Computed values

rhombohedral Ag1 Ni1 in R3̄m, +3% isotropic strain within the (112̄0) plane | DFT (PBE) | cell length a 2.789 Å | lattice parameter c 13.61 Å | density ρ 9.293 g cm⁻³ | average distance from each atom to its closest neighbor 2.683 Å | minimum first-shell coordination distance d_min of Ag 2.683 Å | longest center-to-vertex distance in the Ag coordination polyhedron 2.794 Å